Simulation summary

A W atom (in C4O4W; bonded to 4 C, and to 2 Ru and Al of the surface) of reacted W(CO)6 (split into C4O4W (on Al and Ru) and 2 × CO (on Ru)) on bare RuAl(110) (coverage 1.00 per nm²) was studied in r2SCAN on r2SCAN+rVV10 geometries (remark: other products may be lower), where its ground-state Bader charge of W equals 1.23 e, its atoms-in-molecules (AIM) charge on W with the core vacancy present and its charge counted equals 0.79 e and its increase in the adsorbate's Bader electron population with the core hole (an overestimate of the charge transfer) equals 1.05.

Within r2SCAN on r2SCAN+rVV10 geometries, a surface W atom (bonded to 10 W, and to 3 C of the adsorbate; level with the adsorbate-free surface's top heavy atom) beside reacted thiophene (split into C4H4 (on W) and S (on W)) on pristine W(110) (surface concentration Γ = 0.88 nm⁻²) (remark: other products may be lower) is found to have a ground-state Bader charge of W of 0.34 e and an atoms-in-molecules (AIM) charge on W with the core vacancy present and its charge counted of -0.25 e.

A vacancy of S next to a vacancy of S in 2H-WS2 in P63/mmc (2H polytype, at the measured lattice, charge 0, atom: W with 4 S at 2.39 Å and 2 W at 2.83 Å, 2.3 Å from the defect) was studied in r2SCAN meta-GGA (remark: the vacancy's electrons may be shared out unevenly), where its ground-state Bader charge of W equals 0.95 e and its W Bader charge variation ΔQ with respect to the perfect lattice equals -0.41 e.

Within r2SCAN meta-GGA, migration of the W interstitial in Ta2C (tantalum hemicarbide) in P-3m1, no. 164 is found to have a net atomic charge of W from Bader analysis, lowest-energy state of -1.25 e, a W magnetic moment in the lowest-energy configuration of 0.0 μ_B, a ΔV_rel (ground state) of 24.2 Å3, a nearest tungsten-carbon separation in the lowest-energy state of 2.41 Å and a nearest tungsten-tantalum separation in the lowest-energy state of 2.43 Å.

A surface W atom (bonded to 3 N; 2.2 Å below the surface's top heavy atom; one of 16 alike) of bare tetragonal W2N(001), of the β-Mo2N type was studied in r2SCAN on r2SCAN+rVV10 geometries (remark: the surface is metastable, as it has a lower form), where its ground-state Bader charge of W equals 0.77 e, its atoms-in-molecules (AIM) charge on W with the core vacancy present and its charge counted equals 0.26 e and its full span of initial-state W 4f7/2 XPS shifts within the set of like atoms (highest − lowest) equals 0.14 eV.

N on Se's site next to a vacancy of Se in 2H-WSe2 in P63/mmc (2H polytype, at the measured lattice, charge -1, atom: W with 1 N at 1.99 Å and 4 Se at 2.52 to 2.54 Å, 2.0 Å from the defect) was studied in r2SCAN meta-GGA (remark: the ground state's spin is unsure), where its ground-state Bader charge of W equals 1.17 e and its W Bader charge variation ΔQ with respect to the perfect lattice equals 0.07 e.

one tungsten atom on free-standing monolayer 1H-MoSe2 with one molybdenum vacancy (where the atom settles on the sheet) was studied in r2SCAN+rVV10, where its net Bader charge of W equals 1.20 e, its Hirshfeld moment on W equals 0.00 μ_B, its total spin moment of the cell equals 0 μ_B, its minimum W–Se distance equals 2.53 Å and its minimum W–Mo distance equals 3.31 Å.

Within r2SCAN meta-GGA, W interstitial in a-Ta75Si25 (inserted into the largest voids, then relaxed, average over sites) (remark: a learned potential made the glass) is found to have a Bader charge of W at its equilibrium site of -0.69 e, a Bader volume of W at rest of 18.8 Å3, a local magnetic moment of W in the relaxed position of 0.0 μ_B and a minimum interatomic distance to W at its resting site of 2.49 Å.